Simulation summary

When CH2C(N)CH2O adsorbed on Cu(111) is calculated with rev-vdW-DF2 (remark: this method missed its lab check), the reaction energy of formation from gaseous CH<sub>4</sub>, NH<sub>3</sub>, H<sub>2</sub>O and H<sub>2</sub> is 4.83 eV. We ran RPBE//rev-vdW-DF2 on the reaction OH* → H* + O* on Ru(0001) precovered with 11.8 O per nm² (1.02 nm² cell) (remark: not checked against measurements) and found that its reaction energy at infinite separation of the adsorbed species is 0.55 eV. When gaseous AlCl2(PH3) (name: dichloro(phosphine)aluminium) is calculated with r²SCAN-D4//ωB97X-D3(BJ) (remark: not checked against measurements), the IE_v is 7.49 eV, the adiabatic ionization energy (AIE) is 6.40 eV, the vertical electron affinity EA_v is 0.88 eV, the adiabatic EA with the anion optimized to a complex of weakly interacting fragments is 1.65 eV and the VDE of the anion (dissociated into weakly bound fragments) is 2.76 eV. When the reaction ZnI* + F* + HI(g) → ZnI2* + HF(g) at a top Zn atom (originally bonded to 5 F) on (110)-oriented ZnF<sub>2</sub> surface (1.65 nm² cell) is calculated with r²SCAN+rVV10 (remark: not checked against measurements; a state may be metastable), the reaction energy ΔE for taking up the ligand is -0.19 eV. When Si–O bond cleavage in Si(OSiH<sub>3</sub>)<sub>2</sub>Cl-OSiH<sub>3</sub> (a cluster model of SiO<sub>2</sub>) by OH⁻ in aqueous solution (3 further explicit waters, etchant at 1 mol/L, associative path) is calculated with ωB97M-V/C-PCM//B3LYP-D4 (remark: this method missed its lab check), the maximum Gibbs energy rise from the reactants or any minimum to a later transition state at 25 °C is 59.7 kJ mol⁻¹ and the per-bond log10 TST rate (rate in s⁻¹) for 1 M etchant at T = 25 °C is 2.3. We ran GGA-PBEsol on scandium and niobium co-doped HfO<sub>2</sub>, monoclinic P21/c polymorph, 12.5% and 12.5% of cation sites respectively (stress-free, one quasi-random Hf24Sc4Nb4O64 cell) (remark: not checked against measurements) and found that its shortest pseudocubic lattice parameter is 5.073 Å, its intermediate pseudo-cubic cell parameter is 5.154 Å and its pseudocubic long-axis length is 5.249 Å. When a Zn atom (bonded to 3 O; to 4 O without the defect; 2.51 Å from the defect) at an O vacancy holding two H (charge +2; as one H on metal and a hydroxyl; the missing O was bonded to 1 In and 3 Zn; nearest metals Zn at 1.9 Å, Zn at 1.9 Å, In at 2.4 Å, Zn at 2.5 Å and Zn at 3.0 Å) in amorphous In-Zn mixed oxide with a molar In-to-Zn ratio of 1:3 is calculated with r²SCAN (remark: such values missed their lab check; a learned potential made the glass), the C_Q (e²qQ/h) of ⁶⁷Zn is 48.4 MHz and the EFG asymmetry parameter η is 0.41. We ran r²SCAN+rVV10 on the reaction Hf-O + HCl → Hf-Cl + H-O of one molecule with one Hf-O bond in a-HfSiO<sub>4</sub> (at one 1.99 Å bond picked for a low transition state, with the attacked Hf bonded to 5 O, and the leaving O to 1 Si and 1 Hf at an angle of 109° to the bond) (remark: a learned potential made the glass) and found that its calculated HOMO–LUMO gap at Γ of the initial molecule-free cell is 4.79 eV and its calculated Γ-point electronic gap of the cell in the initial state (molecule in place, not yet reacted) is 4.82 eV. When an F atom (in F3Si; bonded to Si; one of 3 alike) of reacted SiF4 (split into F3Si (on O) and F (on Mo)) on p(2×1)-O/Mo(110) (0.5 ML, threefold hollow) (coverage 0.89 per nm²) is calculated with RPBE ΔSCF on r²SCAN+rVV10 geometries (remark: not checked against measurements; other products may be lower), the ΔE<sub>B</sub>(F 1s) relative to Si-bonded F in SiF<sub>4</sub> gas with the surface's pre-adsorption work function added is -2.27 eV. We ran a collision-limit estimate on ωB97M(2)//PBE0-D3(BJ) on the gas-phase reaction Sb(iPr)Cl2 → SbCl2 + iPr (remark: not checked against measurements) and found that its upper limit of log10 k∞ (k∞ in s⁻¹) at 200 °C is -6.2, its upper limit of log10 k∞ (k∞ in s⁻¹) at 300 °C is -1.7 and its upper limit of log10 k∞ (k∞ in s⁻¹) at 400 °C is 1.4. We ran a collision-limit estimate on r²SCAN-D4//PBE0-D3(BJ) with Lindemann falloff on the gas-phase reaction SiI2(CH3)2 → SiI(CH3)2 + I (remark: not checked against measurements) and found that its log10(k<sub>max</sub> / s⁻¹) at 300 °C in 100 Pa N<sub>2</sub>, with k<sub>max</sub> an upper bound on the rate constant is -10.4. When the gas-phase reaction Ti(NMe2)3(OMe) → Ti(NMe2)2(OMe) + NMe2 is calculated with ωB97M(2)//PBE0-D3(BJ) (remark: not checked against measurements), the bond dissociation enthalpy (BDE) at 298 K is 331.0 kJ mol⁻¹. When the reaction of aqueous CdF<sub>2</sub>(H<sub>2</sub>O)<sub>4</sub> with F⁻ to form CdF<sub>3</sub>(H<sub>2</sub>O)<sub>2</sub>⁻ and 2 H<sub>2</sub>O is calculated with ωB97M-V/SMD//B3LYP-D4 with no outer waters (remark: this method missed its lab check; the method's mean absolute error on like measurements is 8.1 log units), the log₁₀ K<sub>bind</sub> (25 °C) is 9.8 and the standard free energy of reaction (ΔG°_r, 25 °C) is -55.9 kJ mol⁻¹. We ran scalar-relativistic r²SCAN on an isolated neutral N–Ti atom pair (lowest electronic state found) and found that its energy of the next electron configuration found above the lowest at 0.1 Å separation is 0.23 eV, its energy of the next electron configuration found above the lowest at 0.125 Å separation is 0.55 eV, its energy of the next electron configuration found above the lowest at 0.15 Å separation is 0.96 eV, its energy of the next electron configuration found above the lowest at 0.4 Å separation is 0.99 eV, its energy of the next electron configuration found above the lowest at 0.45 Å separation is 0.05 eV and its energy of the next electron configuration found above the lowest at 0.5 Å separation is 0.76 eV. When the elementary step cyclo[CH<sub>2</sub>CH<sub>2</sub>CH<sub>2</sub>CHCH]* → cyclo[CH<sub>2</sub>CH<sub>2</sub>CHCHCH]* + H* on the Al/Rh-terminated RhAl(110) surface is calculated with rev-vdW-DF2, the length of the breaking C-H bond in the transition state is 1.60 Å, the ν<sub>imag</sub> of the transition state (magnitude, slab frozen) is 865 cm^-1, the net QTAIM charge on the adsorbate in the transition state is -0.26 e and the ΔE<sub>ZPE</sub>‡ for the forward reaction is -0.14 eV. When one Ti atom on substrate-free graphene with a V<sub>6</sub> hole (one C6 ring removed) and one F attached to each of its 6 rim atoms (where it lands) is calculated with r²SCAN+rVV10, the net Bader charge of Ti is 1.19 e, the Hirshfeld spin moment of Ti is 1.74 μ_B, the total magnetic moment is 2 μ_B, the shortest titanium–carbon distance is 1.98 Å and the shortest titanium–fluorine distance is 2.15 Å.